Calculated properties

## Fe2ZnGa (space group P4/mmm)
MGGAC results
average DOS within approximately ±0.4 eV of the Fermi level: 0.493 states/eV per atom
spin polarization P close to the Fermi level: -35.33 %
largest local magnetic moment (spin contribution): 2.806 μ_B

## HfNiSb (space group Pmma)
N12 results
remark: doubtful: the average over energy may be far from the value at the Fermi level itself, and can even change the other way
average DOS within approximately ±0.4 eV of the Fermi level: 0.613 states/eV per atom

## Mg2Sc2RhAg3 (space group I4/mmm)
PBEsol results
average DOS within approximately ±0.4 eV of the Fermi level: 0.594 states/eV per atom
ΔE_mix vs. P4/mmm Sc4RhAg3 and P4/mmm Mg4RhAg3: -17.70 meV/atom

## elemental tantalum (space group P6_3/mmc), point defect Zr_Ta (16-fold site), 1/36 substitution
rev-vdW-DF2 results
average DOS within approximately ±0.4 eV of the Fermi level: 0.828 states/eV per atom

## Hf2Zr2C3 (space group P-1), neutral Zr-on-Hf antisite, 28-atom cell
HSE06 results
average DOS within approximately ±0.4 eV of the Fermi level: 0.267 states/eV per atom

## Ba2Sn2Sb3 (space group P-1), neutral Sb vacancy (site 2 of 3), 28-atom cell
PBEsol results
average DOS within approximately ±0.4 eV of the Fermi level: 0.359 states/eV per atom

## Hf4RhAu (space group P4/mmm), point defect Ti_Hf (13-fold site), 1/16 substitution
rev-vdW-DF2 results
average DOS within approximately ±0.4 eV of the Fermi level: 0.611 states/eV per atom

## CrRhNi2 (space group P4/mmm)
OFR2 results
average DOS within approximately ±0.4 eV of the Fermi level: 1.191 states/eV per atom
spin polarization P close to the Fermi level: 48.18 %
largest local magnetic moment (spin contribution): 2.145 μ_B